Calculated properties

formula  space group  theory  remark  lowest zone-center optical phonon frequency (negative if imaginary) [cm^-1]
Au8AgZn6  R-3  DFT-PBEsol  -  33.14
Co4 Ni3  P63/m  MEAM (force field)  -  157.6
TiCrIrZn  F-43m  DFT-r2SCAN  -  178.2
HgIn2PbCl4  C2/m  PET-OMat-S (machine-learned potential)  -  15.46
HfZrBi  Pnma  SevenNet-l3i5 (machine-learned potential)  -  44.40
Ba1 Pt2 Zn4  P42/mnm  DFT-PBEsol  -  53.69
K2MgGeSe4  I-42m  DFT-PBEsol  -  78.59
Fe2 Rh1 Zr3  P4/mmm  DFT-PBEsol  -  69.65
Ag3 Zr2  P4/nmm  PET-OMat-S (machine-learned potential)  -  54.23
Cr8N  P42/mnm  DFT-PBEsol  -  125.5
Ag1 Cs2 F6 Rh1  Fm-3m  SevenNet-l3i5 (machine-learned potential)  -  64.00
Sb6 Se1 Te8  C2/m  PET-OMat-S+D3(BJ) (machine-learned potential)  -  38.02
Pt2 Se2 Y7  Imm2  MACE-MPA-0 (machine-learned potential)  -  53.79
CaRhSi  P4/nmm  DFT-PBEsol  -  163.2
Li1 O6 Ru1 Sr2  I4/m  DFT-PBEsol  doubtful  61.94
C3 Hf6 N2 O1  C2/m  DFT-PBEsol  -  111.8
Al1 Au2 Sr2  Fdd2  SevenNet-0 (machine-learned potential)  -  34.97
Co1 Mo1 Ta1 Ti1  F-43m  EAM (force field)  -  156.3
AlAsO4  P21  SevenNet-l3i5 (machine-learned potential)  -  -46.05
Mg3 Rh2 Zn4  C2/m  DFT-PBEsol  -  89.68
SbAt3  R-3  optB88-vdW  -  26.66
Au1 C2 Cr4 Ge1  P-6m2  DFT-PBEsol  -  62.10
ordered In0.2Al0.8As0.8Sb0.2  R3m  DFT-PBEsol  -  37.46
Ge4 Ni1 Pt5  Amm2  DFT-PBEsol  -  52.93